Computed values

formula	system	functional	remark	ΔE$_{seg}$, most stable site, referenced to the like site in bulk CuAl$_{2}$ (negative for binding) [eV]
Co substituting for Cu at the (211) twin boundary in θ-CuAl2	number of solute atoms per unit GB area = 1.36 nm⁻²	RPBE	not checked against measurements; may include another fault beside the boundary	-0.28